{"compound": "Ni4Zn3Al", "space_group": "#139", "method": "DFT-r2SCAN", "density [g/cm³]": 8.187, "mean distance to the nearest neighbour [Å]": 2.484, "lattice constant a [Å]": 3.788, "lattice constant c [Å]": 12.95, "mean distance from the Ni site to its 12 nearest neighbours [Å]": 2.554}
{"compound": "beta-gold monoselenide", "space_group": "#12", "method": "DFT (LDA)", "density of states within about 0.2 eV of the Fermi level [states/eV per atom]": 0.088}
{"compound": "Sc4HfAg", "space_group": "#123", "method": "rev-vdW-DF2", "density of states within about 0.2 eV of the Fermi level [states/eV per atom]": 1.609}
{"compound": "LiTaSe2", "space_group": "P-6m2", "method": "SCAN+rVV10", "formation energy [eV per atom]": -1.00}
{"compound": "CuGePS", "space_group": "R3m", "method": "DFT-r2SCAN", "lowest optical phonon at the zone centre (negative if imaginary) [cm⁻¹]": 76.50, "mean lattice thermal conductivity at 300 K [W/(m K)]": 18.10, "lattice thermal conductivity across the c axis at 300 K [W/(m K)]": 18.92, "mean lattice thermal conductivity at 300 K with a single isotope of each element [W/(m K)]": 18.73}
{"compound": "Cs2FBr", "space_group": "R-3m", "method": "evGW@r2SCAN", "calculated band gap [eV]": 7.90}
{"compound": "Mg5CdO6", "space_group": "Amm2", "system": "on the lattice of Mg5ZnO6", "method": "MVS", "calculated band gap [eV]": 2.39}
{"compound": "Al2Sn2Si2O11", "space_group": "#2", "method": "PBEsol+D3(BJ)", "remark": "doubtful: it includes the strain energy of another functional's geometry", "formation energy [eV per atom]": -2.31}
{"compound": "ordered Mg0.4Zn0.6S0.2Te0.8", "space_group": "#160", "system": "+0.5% biaxial strain parallel to (11-20)", "method": "DFT-PBEsol", "energy relative to the unstrained cell [meV/atom]": 0.374, "mean in-plane stress, positive in tension [GPa]": 0.430}
{"compound": "ZnIr2Se4", "space_group": "Fd-3m", "method": "DFT-r2SCAN", "lowest optical phonon at the zone centre (negative if imaginary) [cm⁻¹]": 90.10, "mean lattice thermal conductivity at 300 K [W/(m K)]": 17.52, "mean lattice thermal conductivity at 300 K with a single isotope of each element [W/(m K)]": 17.87}
{"compound": "zinc(II) oxide", "space_group": "#216", "system": "uniaxial [001] strain of +3%", "experiment": "unstrained ZnO (zincite, P63mc): density 5.7 g/cm³", "method": "DFT-r2SCAN", "density [g/cm³]": 5.671, "mean distance to the nearest neighbour [Å]": 1.979, "shortest distance from O to its first shell of neighbours [Å]": 1.979, "longest distance from O to its first shell of neighbours [Å]": 1.979, "mean transverse strain [%]": -1.334}
{"compound": "CaMgRh2N2", "space_group": "Fmmm", "method": "SevenNet-l3i5 (machine-learned potential)", "formation energy [eV per atom]": -0.39}
{"compound": "Ca2Pd3As", "space_group": "#166", "method": "SevenNet-l3i5 (machine-learned potential)", "elastic constant C44 [GPa]": 20.32, "Poisson's ratio (Hill average)": 0.360, "longitudinal speed of sound in a polycrystal [km/s]": 4.383, "transverse speed of sound in a polycrystal [km/s]": 2.048, "elastic Debye temperature [K]": 256.0}
{"compound": "Ag3InSnBi", "space_group": "#146", "method": "OFR2", "remark": "doubtful", "density of states within about 0.2 eV of the Fermi level [states/eV per atom]": 0.299}
{"compound": "In4AlSb3As2", "space_group": "Imm2", "method": "WC", "remark": "doubtful: it includes the strain energy of another functional's geometry", "formation energy [eV per atom]": -0.14}
{"compound": "calcite-type gallium orthoborate", "system": "uniaxial [0001] strain of +0.8%", "method": "DFT-PBEsol", "lowest optical phonon at the zone centre (negative if imaginary) [cm⁻¹]": 213.1, "mean lattice thermal conductivity at 300 K [W/(m K)]": 15.94, "lattice thermal conductivity across the c axis at 300 K [W/(m K)]": 15.68, "lattice thermal conductivity along the c axis at 300 K [W/(m K)]": 16.44, "mean lattice thermal conductivity at 300 K with a single isotope of each element [W/(m K)]": 16.19}